Task: estimate the r²SCAN result for the H(i)–Mo(W) center in 2H-tungsten(IV) selenide (P63/mmc, no. 194) (2H polytype, experimental lattice, charge 0, C2v symmetry).
Answer: ⟨d(H–W)⟩ (defect H, 2 neighbors, 72-site cell, 1 k-point) 1.853 Å and total spin magnetic moment 1 μ_B